Ca5As4P4 in #12 was studied in r2SCAN, where its rms displacement at 298 K (P, a) equals 0.081 Å, its rms displacement at 298 K (P, b) equals 0.091 Å and its rms displacement at 298 K (P, c) equals 0.087 Å.

In2SrSe2S2 in #66 was studied in r²SCAN+rVV10, where its rms displacement at 298 K (Se, a) equals 0.109 Å, its rms displacement at 298 K (Se, b) equals 0.128 Å, its rms displacement at 298 K (Se, c) equals 0.102 Å, its rms displacement at 298 K (S, a) equals 0.108 Å, its rms displacement at 298 K (S, b) equals 0.111 Å and its rms displacement at 298 K (S, c) equals 0.117 Å.

rutile ZnF2 in #136 was studied in r2SCAN, where its rms displacement at 298 K (Zn, c) equals 0.077 Å, its rms displacement at 298 K (Zn, perpendicular to c) equals 0.090 Å, its rms displacement at 298 K (F, c) equals 0.093 Å and its rms displacement at 298 K (F, perpendicular to c) equals 0.113 Å.

Within r²SCAN+rVV10, AuLaTe2 in #57 is found to have a rms displacement at 298 K (La, a) of 0.109 Å, a rms displacement at 298 K (La, b) of 0.099 Å, a rms displacement at 298 K (La, c) of 0.112 Å, a rms displacement at 298 K (Au, a) of 0.147 Å, a rms displacement at 298 K (Au, b) of 0.152 Å and a rms displacement at 298 K (Au, c) of 0.121 Å.

Within r2SCAN, Fe2Zr3Sc2 in #12 is found to have a rms displacement at 298 K (Sc, a) of 0.093 Å, a rms displacement at 298 K (Sc, b) of 0.090 Å, a rms displacement at 298 K (Sc, c) of 0.097 Å, a rms displacement at 298 K (Zr, a) of 0.087 Å, a rms displacement at 298 K (Zr, b) of 0.083 Å and a rms displacement at 298 K (Zr, c) of 0.088 Å.

VCu3TeS3 in #160 was studied in r2SCAN, where its rms displacement at 298 K (Cu, c) equals 0.109 Å, its rms displacement at 298 K (Cu, perpendicular to c) equals 0.112 Å, its rms displacement at 298 K (V, c) equals 0.078 Å, its rms displacement at 298 K (V, perpendicular to c) equals 0.079 Å, its rms displacement at 298 K (Te, c) equals 0.086 Å and its rms displacement at 298 K (Te, perpendicular to c) equals 0.101 Å.

Within r2SCAN, FeScC2 in #129 is found to have a rms displacement at 298 K (Sc, c) of 0.063 Å, a rms displacement at 298 K (Sc, perpendicular to c) of 0.064 Å, a rms displacement at 298 K (Fe, c) of 0.058 Å, a rms displacement at 298 K (Fe, perpendicular to c) of 0.070 Å, a rms displacement at 298 K (C, c) of 0.064 Å and a rms displacement at 298 K (C, perpendicular to c) of 0.076 Å.

BiYS3 in #11 was studied in r²SCAN+rVV10, where its rms displacement at 298 K (Y, a) equals 0.094 Å, its rms displacement at 298 K (Y, b) equals 0.084 Å, its rms displacement at 298 K (Y, c) equals 0.119 Å, its rms displacement at 298 K (Bi, a) equals 0.103 Å, its rms displacement at 298 K (Bi, b) equals 0.098 Å and its rms displacement at 298 K (Bi, c) equals 0.120 Å.